DFT results

HSE06 on r2SCAN geometries predicts that an In atom (bonded to 5 O; to 6 O without the defect; 2.40 Å from the defect) at an O vacancy (charge +2; the missing O was bonded to 3 In; nearest metals In at 2.3 Å, In at 2.4 Å, In at 2.5 Å, In at 2.8 Å and Ga at 3.7 Å) in amorphous In-Ga-O with In:Ga = 3:1 (remark: such values missed their lab check, which had only other elements; a learned potential made the glass) has a quadrupole coupling C_Q of ¹¹⁵In of 257 MHz.

r2SCAN+rVV10 predicts that a 6-atom Ni cluster on Ru(0001) (unreacted with the surface) (remark: this method missed its lab check) has an energy of the heaped or upright form less the flat-lying form of 1.31 eV.